Simulation summary

Sc3Ni4P4 (C2/m), neutral P vacancy (6-fold site), 33-atom cell by DFT-PBEsol => N(E) within ~0.4 eV of EF 0.408 states/eV per atom
Au₃Cu(100) surface (I4/mmm), 4.0 Å thick film by DFT (r2SCAN) => N(E) within ~0.2 eV of EF 0.351 states/eV per atom
TiPtTe₄ (P-3m1), neutral vacant Te site (next to 3 Pt), 24-atom simulation cell by r²SCAN+D3(BJ) => mean outward NN displacement Δr around the defect 0.089 Å, largest displacement of a host atom 0.089 Å
MnGaGe (P4/nmm), Ga-site In, substituted fraction x = 1/8 by HISS => N(E) within ~0.4 eV of EF 0.249 states/eV per atom, degree of spin polarisation around EF 5.88 %, total magnetization of the cell 33.04 μB, maximum local spin moment 4.331 μB